aqueous cleavage of the Si-N bond of Si(NH2)2(OH)-NHSiH3 (a cluster model of silicon nitride) by NH2OH (by its O), 3 further explicit waters, etchant at 1 mol/L, associative path; ωB97M-V/SMD//B3LYP-D4 (remark: this method missed its lab check; probably overstates the barrier, as another protonated group would leave first; ωB97M-V's Si-N barriers are far below those from measured etch rates); Gibbs energy of activation at 25 °C taken as the largest increase from the reactants or any preceding minimum: 63.3 kJ/mol; lg(k/s⁻¹) per bond from Eyring theory at 25 °C and c(etchant) = 1 mol/L: 1.7
Ru(PhEt)(chd) adsorbed on Ru(0001) precovered with 3.8 NH per nm², 1.59 nm² cell, PhEt: ethylbenzene, chd: 1,3-cyclohexadiene; rev-vdW-DF2 (remark: this method missed its lab check on clean surfaces); adsorption energy (negative values indicate binding): -1.31 eV; E_ads − E_ads(clean surface), positive if weaker: 0.63 eV
Si₂₂C₂₂O₃₃H₆₆ model of organosilicate glass (SiCOH) with a methyl-to-silicon ratio of 1, reaction Si-O + H2 → Si-H + H-O of one molecule with one Si-O bond, at one 1.64 Å bond picked as typical, with the attacked Si bonded to 2 O and 2 C, and the leaving O to 2 Si at an angle of 149° to the bond; PBE0-D3(BJ) on r²SCAN+rVV10 geometries (remark: barely checked against measurements; the glass is a bond-switching model; probably about 0.2 eV too low, to judge by coupled cluster on molecules); ETS (vs. free gas + empty glass): 2.70 eV; energy barrier relative to the most stable pre-reaction complex at the bond: 2.70 eV
a-InGaZnO (In:Ga:Zn = 1:4:1), Ga atom (bonded to 4 O; 3.67 Å from the defect) at an O vacancy (charge +2; the missing O was bonded to 1 In and 2 Ga; nearest metals Ga at 1.7 Å, Ga at 2.1 Å, In at 2.8 Å, Zn at 3.0 Å and Ga at 3.4 Å); LAK on r²SCAN geometries (remark: such values missed their lab check; a learned potential made the glass); ⁷¹Ga quadrupole coupling constant (C_Q): -11.2 MHz
CF₂ on an initially clean (100) surface of MgO, coverage 0.71 per nm², reacted: split into CO (with O from the surface, on Mg) and 2 × F (on Mg), 2 C-F bonds opened; ωB97M-V//r²SCAN+rVV10 (remark: not checked against measurements; other products may be lower); reaction energy for chemisorption from the gas, with reaction at the surface (negative = exothermic): -3.80 eV
homogeneous gas-phase silylation step TiF₄ + SiH₄ → Ti(SiH₃)F₃ + HF; transition-state theory with Eckart tunneling on r²SCAN-D4//ωB97X-D3(BJ) (remark: not checked against measurements); log10 k at 100 °C (high-pressure limit, k in cm³ molecule⁻¹ s⁻¹): -39.5; log10 k at 200 °C (high-pressure limit, k in cm³ molecule⁻¹ s⁻¹): -33.7; log10 k at 300 °C (high-pressure limit, k in cm³ molecule⁻¹ s⁻¹): -29.9; log10 k at 400 °C (high-pressure limit, k in cm³ molecule⁻¹ s⁻¹): -27.1
amorphous SiOCN with 11% H (modelled as Si40O40N18C10H14), reaction Si-O + NH3 → Si-NH2 + H-O of one molecule with one Si-O bond, at one 1.65 Å bond picked for a low transition state and for a low product, with the attacked Si bonded to 2 O and 2 N, and the leaving O to 2 Si at an angle of 134° to the bond; PBE0-D3(BJ) on r²SCAN+rVV10 geometries (remark: not checked against measurements; the glass is a bond-switching model); encounter complex energy relative to the infinitely separated molecule and glass: -0.64 eV
the C11b WSi2(110) / 7 atomic planes of Ta-terminated rock-salt TaN(111) / C11b WSi2(110) junction, listed from the bottom up, matched at 3:7:3 surface cells, strained by up to 3.4%, each crystal's close-packed rows turned from the last one's by 19° then 19°; r2SCAN meta-GGA (remark: an idealized interface; a lower structure may exist); perpendicular distance from the topmost atomic plane of TaN to the first atomic plane of the WSi₂ above: 2.34 angstrom; minimum N–Si separation across the TaN/upper WSi₂ interface: 3.70 angstrom; minimum N–W separation across the TaN/upper WSi₂ interface: 3.74 angstrom; minimum Ta–Si separation across the TaN/upper WSi₂ interface: 2.47 angstrom; minimum Ta–W separation across the TaN/upper WSi₂ interface: 2.69 angstrom
lone niobium (Nb) atom on free-standing monolayer hexagonal BN with a single B vacancy whose 3 surrounding atoms are O-substituted; RPBE on r²SCAN+rVV10 geometries (remark: not checked against measurements; a trap on the path costs more to leave; assumes that the spin changes freely); penetration barrier through the sheet from the landing site: 0.88 eV
monoclinic zirconia (P2₁/c, no. 14), hydrogen-on-oxygen substitution (H_O), on the 4e site with 3 Zr + 1 O neighbours at a mean 2.21 Å; r2SCAN meta-GGA; nearest-neighbour H–Zr distance, charge state 0: 2.09 angstrom; hydrogen displacement from the lattice site in the 0 charge state: 0.08 angstrom; nearest-neighbour H–Zr distance, charge state -1: 2.07 angstrom; hydrogen displacement from the lattice site in the -1 charge state: 0.26 angstrom
Hf in place of one Co atom 0.7 Å below the Si-terminated CoSi2(111) surface; RPBE on rescaled rev-vdW-DF2 geometries (remark: the same calculation in rev-vdW-DF2 missed its lab check on pure metals; the thin clean slab is slightly more stable with its upper planes slid; reference state: a host atom moved far off its site); energy change on moving the impurity to this site from an equivalent site 3.8 Å below the surface: -0.88 eV
encounter complex for gas-phase conversion of HfF₄ and Zn(C₂H₅)₂ into Hf(C₂H₅)F₃ and Zn(C₂H₅)F by ligand exchange, singlet; ωB97X-D3(BJ); Zn–F distance (bond formed in the reaction): 2.59 angstrom; bond order (Mayer) of the Zn–F bond formed on going from reactants to products: 0.07
adsorbate-free Mo(110), reaction aniline → NHPh* + H* (dissociative adsorption), 1.12 nm² cell; transition-state theory on RPBE//r²SCAN+rVV10 (remark: r2SCAN+rVV10 missed its lab check on barriers); log10 k (s⁻¹) for barrier crossing from the adsorbed state, 100 °C: 4.0; log10 k (s⁻¹) for barrier crossing from the adsorbed state, 200 °C: 5.9; log10 k (s⁻¹) for barrier crossing from the adsorbed state, 300 °C: 7.2; log10 k (s⁻¹) for barrier crossing from the adsorbed state, 400 °C: 8.1
5-fold site of α-AlF₃(011̄2), ligand transfer F* + Sn(acac)2 → acac* + SnF(acac), which hands acac to a top Al atom (originally bonded to 5 F), 1.92 nm² cell; RPBE//r²SCAN+rVV10 (remark: r2SCAN+rVV10 missed its lab check on barriers; a higher saddle may lie on the way; a lower path may exist; the saddle covers only a later part of the step; the saddle covers only part of the step; the saddle may be that of another motion); reverse reaction barrier with the products still adsorbed: 0.57 eV
aniline adsorbed on fluorinated monoclinic HfO2(-111), with 18.3 F per nm², coverage 0.76 per nm², intact; ωB97M-V//r²SCAN+rVV10 (remark: not checked against measurements; the surface is metastable, as it has a lower form; a bond of the surface opens); E_ads (negative for stable adsorption): -1.69 eV
gas-phase dissociative ionization e⁻ + PH2(SMe) → PH(SMe)⁺ + H + 2 e⁻; B2GP-PLYP-D3(BJ)//ωB97X-D3(BJ) (remark: not checked against measurements); thermodynamic threshold energy at 0 K: 10.64 eV
low-density amorphous InGaZnO₄ (5.53 g/cm³), O atom (bonded to 2 Ga and 1 Zn; 2.48 Å from the defect) at an O vacancy holding one H (charge +1; as H on metal; the missing O was bonded to 3 Ga and 1 Zn; nearest metals Ga at 2.1 Å, Zn at 2.2 Å, Ga at 2.4 Å, Ga at 2.5 Å and Ga at 3.1 Å); HSE06 on r²SCAN geometries (remark: such values missed their lab check; a learned potential made the glass; the structure isn't a minimum in HSE06); oxygen-17 quadrupolar coupling C_Q: 5.63 MHz
gas-phase reaction GaFCl2 → GaFCl + Cl; r²SCAN-D4//PBE0-D3(BJ) (remark: not checked against measurements); BDE_298: 396.7 kJ/mol
the gas-phase reaction As(vinyl)3 → AsH(vinyl)2 + C2H2; transition-state theory on ωB97M-V//PBE0-D3(BJ) (remark: not checked against measurements); log10 of the high-pressure-limit unimolecular rate constant k∞ in s⁻¹ at 200 °C: -25.6; log10 of the high-pressure-limit unimolecular rate constant k∞ in s⁻¹ at 300 °C: -18.9; log10 of the high-pressure-limit unimolecular rate constant k∞ in s⁻¹ at 400 °C: -14.1
MgAl2O4 spinel (Fd-3m), interstitial Na; r2SCAN meta-GGA; nearest-neighbour Na–O distance, charge state +1: 2.01 angstrom
LiMgPdSb (F4̄3m, no. 216), r2SCAN structure; r²SCAN+SOC + Boltzmann transport with a constant relaxation time (remark: the same calculation in r2SCAN missed its lab check on Hall coefficients for a constant mean free path; the lattice has imaginary phonons at 295 K in one or more functionals); low-field ordinary Hall constant at 295 K (positive if hole-like): 15.5 ×10⁻¹⁰ m³/C
reaction AlH(N(CH3)2)2* → Al(N(CH3)2)2* + H* on Al-terminated Al3Ta(110); optB88-vdW//rev-vdW-DF2 (remark: this method puts whole depositions too far uphill); energy of reaction with all species adsorbed separately: 0.80 eV
gas-phase negative ion formation via e⁻ + AsH(NH₂) → As(NH₂)⁻ + H; r²SCAN-D4//ωB97X-D3(BJ) (remark: not checked against measurements); thermodynamic threshold energy at 0 K: 2.21 eV
extra Mg atom in OSG (SiCOH) in which one quarter of the bridges are CH₂, Fermi level at mid-gap; PBEsol on r²SCAN geometries (remark: not checked against measurements; the glass is a bond-switching model; no lower charge was tried); most stable charge state: 0.00 e